Calculated properties

Compound & Space group & Method & Remark & E_mix (ref. HfZrS4 and HfTiS4, both P-3m1) [meV/atom] \\
\hline
trigonal Hf4Zr3TiS16 & P-3m1 & B3LYP & doubtful: it includes the strain energy of another functional's geometry & 1.916 \\